When Rh(Mg) in magnesium oxide (Fm-3m) (charge 0, spin 1/2, about D4h symmetry, nucleus: Mg with 6 O at 2.09 to 2.13 Å, 2.98 Å from the atom with the most spin, mean of 8 alike) is calculated with DD-PBE0 on HSE06 geometries, the magnesium-25 quadrupole coupling constant eQV_zz/h is 1.84 MHz and the net spin within the atom's Voronoi cell is -0.002 electrons.

We ran RPBE ΔSCF on r2SCAN+rVV10 geometries on a Ta atom (in C8H24N4Ta; bonded to 4 N, and to W of the surface) of the adsorbed product of the step Ta(NMe2)5 → Ta(NMe2)4* + NMe2* on bare W(110) (coverage 0.88 per nm²) (remark: its lab check passed, but had no case like this; its calibration, in a metal, may not carry over; the product may have lower forms; less sure for a transition metal in a compound) and found that its Ta 4f7/2 binding energy (referenced to the Fermi level, calibrated to one measured line) is 23.72 eV.

We ran RPBE on S(Ge)–Bi(Ge) in diamond-cubic germanium (experimental lattice constants, q = +1, C_3v point group) and found that its average distance between the defect S and its 3 neighbouring Ge atoms in a supercell of 64 lattice sites sampled at a single k-point is 2.415 Å.

When (001)-oriented polar orthorhombic Hf0.5Zr0.5O2 (space group Pca2_1) between short-circuited (110)-oriented molybdenum electrodes (single-domain ordered alloy film of 8 cation planes, atomically sharp contacts to bcc molybdenum strained to match it, P with respect to cubic fluorite, 1/2 additional fluorine per outermost cation at the upper contact, polarized toward the lower contact) is calculated with LDA on r2SCAN+rVV10 geometries (remark: not checked against measurements), the Ez in the film (+z along the out-of-plane polarization) is 1.3 MV/cm.

When gaseous AlMe(OiPr) (name: isopropoxo(methyl)aluminium) is calculated with G0W0@ωB97X-D3(BJ)//ωB97X-D3(BJ) (remark: not checked against measurements), the BE of occupied level 13 (levels counted from the highest, degeneracies grouped) is 16.7 eV, the BE of occupied level 14 (levels counted from the highest, degeneracies grouped) is 19.3 eV, the BE of occupied level 15 (levels counted from the highest, degeneracies grouped) is 21.9 eV, the BE of occupied level 16 (levels counted from the highest, degeneracies grouped) is 22.4 eV, the BE of occupied level 17 (levels counted from the highest, degeneracies grouped) is 24.4 eV and the BE of occupied level 18 (levels counted from the highest, degeneracies grouped) is 30.1 eV.

We ran HISS on a normally bonded Si-Si pair close to the interface in SiO2-on-Si(001) model 2 (1.9 Å into the Si from interface 1, total charge 0, reaction: Si-Si + NH3 → Si-NH2 + H-Si) (remark: one path at one site in one model; an end point may not be fully relaxed; the path dips below its start; not checked against measurements) and found that its ΔE_rxn is -0.23 eV.

We ran r2SCAN with HSE06 band edges on Co(i) in orthorhombic lead zirconate (atoms exchanged with reservoirs of the pure elements) (remark: a lower state may be missing; not checked against measurements) and found that its defect formation enthalpy with the Fermi energy at midgap is 1.08 eV and its energetically most favorable charge state, Fermi level halfway between VBM and CBM is 2 e.

When the recoil ejection of F from the surface of TiN(111), with a full layer of F in the places of the next N (F recoil perpendicular to and away from the surface, site 0.02 Å below the outermost atom, 3 F–Ti surface bonds, cell area 0.93 nm², 0 K) is calculated with PBEsol on r2SCAN geometries (remark: not checked against measurements), the rigid dissociation energy for loss of neutral F (no atoms relaxed) is 6.65 eV.